Computed values

At the transition-state theory on r2SCAN+rVV10 level, the reaction [C3H2N2]H* + HfCl4 → [C3H2N2]HfCl3* + HCl at a full inhibitor layer of imidazole (bound by imidazole → C3H3N2* + ½ H2; 6.1 per nm²), less one molecule per cell, on clean (111) facet of Cu (1.48 nm² periodic slab, gas held at 10 Pa) (remark: not checked against measurements; with estimated vibrations) shows a log10 of the net turnover frequency in s⁻¹ at 150 °C, neglecting competing reactions of -9.7, a log10 of the net turnover frequency in s⁻¹ at 250 °C, neglecting competing reactions of -7.8 and a log10 of the net turnover frequency in s⁻¹ at 350 °C, neglecting competing reactions of -6.5.

At the transition-state theory on rev-vdW-DF2//r2SCAN+rVV10 level, the reaction O-H* + MoCl5 → O-MoCl4* + HCl at a full inhibitor layer of octylphosphonic acid (bound by OctPO3H2 + OH* → PC8H18O3* + H2O; 4.1 per nm²), less one molecule per cell, on amorphous SiO2 with 4.1 OH per nm² (1.45 nm² cell, gas at 10 Pa) (remark: not checked against measurements; an unconfirmed saddle; one patch of a glass that a learned potential made; the reference layer relaxed to a lower form; the slab has a lower form; with estimated vibrations) shows an Arrhenius parameter E_a for the rate constant from the adsorbed state at 400 °C of 1.26 eV, a log10 of the first-order rate constant for reaction of the adsorbed species, in s⁻¹, at 400 °C of 2.3, a common logarithm of the rate coefficient for the reverse process (per second) at 400 °C of 2.1 and a log10 of the reactive uptake coefficient at 400 °C of -9.7.

According to transition-state theory on r2SCAN+rVV10, the reaction Mo(CO)6 → Mo(CO)5* + CO* at a full inhibitor layer of hexanethiol (bound by HexSH → C6H13S* + ½ H2; 5.6 per nm²), less one molecule per cell, on bare TiN(100) slab (1.78 nm² periodic slab, gas held at 10 Pa) (remark: not checked against measurements; from a constrained structure, not a true saddle; with estimated vibrations) has a log10(A / s⁻¹) for the reaction from the adsorbed state at 250 °C of 10.6 and a log10 of the first-order rate constant for reaction of the adsorbed species, in s⁻¹, at 250 °C of -48.5.

According to HSE06-D3(BJ)//r2SCAN+rVV10, the reaction O-H* + GaMe3 → O-GaMe2* + CH4 (GaMe3 = trimethylgallium) at a full inhibitor layer of (dimethylamino)trimethylsilane (bound by SiMe3(NMe2) + H* → SiC3H9* + C2H7N; 2.5 per nm²), less one molecule per cell, on amorphous HfO2 with 6.7 OH/nm² (lateral cell area: 1.19 nm²) (remark: not checked against measurements; one patch of a glass that a learned potential made) has a ΔE‡ relative to the separated reactants of -0.77 eV, an E_TS − E_IS, with the adsorbed state as initial state (IS) of 0.39 eV, an inhibitor-induced shift in transition-state energy (inhibited minus uninhibited surface, each at its best site) of -0.18 eV, a ΔE_rxn (separated reactants → adsorbed products) of -2.67 eV and a net reaction energy with reactants and products at infinite separation of -2.36 eV.

According to rev-vdW-DF2//r2SCAN+rVV10, Si(NCO)4 adsorbed on a full inhibitor layer of aniline (bound by aniline → C6H6N* + ½ H2; 2.6 per nm²), less one molecule per cell, on clean (110) facet of Mo (lateral cell area: 1.54 nm²) (remark: not checked against measurements) has a non-dissociative adsorption energy (negative if bound) of -2.57 eV.

According to transition-state theory on r2SCAN+rVV10, tetrakis(dimethylamido)hafnium adsorbed on a full inhibitor layer of aniline (bound by aniline → C6H6N* + ½ H2; 3.5 per nm²), less one molecule per cell, on O-precovered W(110) (θ = 0.5 ML, threefold hollows, 2×1 structure) (lateral cell area: 1.70 nm²) (remark: not checked against measurements; with estimated vibrations) has an Arrhenius E_a for molecular desorption at 250 °C of 1.02 eV, a log10 of the prefactor of molecular desorption in s⁻¹ at 250 °C of 19.1, a lg(k_des/s⁻¹), molecular desorption, T = 150 °C of 6.9, a lg(k_des/s⁻¹), molecular desorption, T = 250 °C of 9.3 and a lg(k_des/s⁻¹), molecular desorption, T = 350 °C of 10.8.

According to transition-state theory on ωB97M-V//r2SCAN+rVV10, the reaction Ru(acac)2(CO)2 → Ru(acac)(CO)2* + acac* (Ru(acac)2(CO)2 = bis(acetylacetonato)dicarbonylruthenium) on hydroxylated m-ZrO2(-111) with 4.5 × 10¹⁴ bridging OH/cm² (1.33 nm² periodic slab, gas held at 10 Pa) (remark: r2SCAN+rVV10 missed its lab check on sticking probabilities; a higher saddle may lie on the way; crowded by its periodic images; includes a rearrangement of the surface; the adsorbed molecule has a nearly broken bond; the product can fall back, so it assumes a further step that takes 1 s) has a log10 of the net turnover frequency in s⁻¹ at 150 °C, neglecting competing reactions of -2.1, a log10 of the net turnover frequency in s⁻¹ at 250 °C, neglecting competing reactions of 0.9, a log10 of the net turnover frequency in s⁻¹ at 350 °C, neglecting competing reactions of 1.3 and a log10 of the net turnover frequency in s⁻¹ at 450 °C, neglecting competing reactions of -1.0.

At the transition-state theory on r2SCAN+rVV10 level, MoCl5 adsorbed on a full inhibitor layer of benzoic acid (bound by PhCOOH + OH* → C7H5O2* + H2O; 4.5 per nm²), less one molecule per cell, on amorphous Al2O3 with 7.2 OH per nm² (1.11 nm² cell, gas at 10 Pa) (remark: not checked against measurements; one patch of a glass that a learned potential made; the slab has a lower form; with estimated vibrations) shows a log10(θ) at adsorption-desorption equilibrium for the intact molecule, 400 °C, reactions ignored of -7.8.